Computed values

Formula  Space group  System  Method  Remark  Result
ScAl3  P63/mmc  -  r²SCAN  -  cell volume per atom 17 Å³/atom
Sc3TiN4  #166  -  r2SCAN+rVV10  -  average surface energy γ_avg of the Wulff particle 1.614 J m-2; percentage of total facet area from the dominant form in the equilibrium morphology 100 %; flatness of the equilibrium crystal shape 1; equilibrium crystal shape (ECS) elongation 1; sphericity of the Wulff shape 0.81; energy of formation for a particle 5 nanometres in size -2.044 eV per atom
Hf2SnC MAX phase  P63/mmc  (0001) surface  the study of a molecule's splitting in DFT (r2SCAN, on a path from the gas that only a learned potential relaxed)  on the Hf side of (0001)  E_a(H2O(g) dissociative adsorption, r2SCAN) 0.00 eV
Mg4Te3Se  #115  -  NEVPT2  -  Co²⁺ ⁴A_2 → ⁴T_1(F) transition energy 0.665 eV; E(⁴T_1(P)) of Co²⁺ 2.26 eV
Ni3InN  #221  (100) face  r²SCAN  -  H adsorption energy (r2SCAN) -0.21 eV
Bi31RuO32Se16  #99  -  r²SCAN  -  cell volume per atom 19 Å³/atom
MoAlGe  #43  -  r²SCAN  -  cell volume per atom 15 Å³/atom
Sr2Bi2Te5  #164  (0001) face, against: Si  band alignment (HSE06, as a correction to r2SCAN+rVV10)  -  HSE06 conduction band offset relative to silicon -0.06 eV; energy barrier for hole transfer from silicon calculated with the HSE06 hybrid functional -0.08 eV; min(CBO, VBO) vs. Si (HSE06) -0.08 eV
YAg6Zn6  #71  -  r²SCAN  -  cell volume per atom 17 Å³/atom
Ba3Ag2S4  #15  -  r²SCAN  -  shear modulus 21 GPa; Young's modulus of elasticity 54 GPa
Nb20Ge14C  P-31m  -  r²SCAN  -  net spin moment 0.0 μ_B/atom
Ti3Re2Au  #123  -  r²SCAN  -  computed energy gap 0.0 eV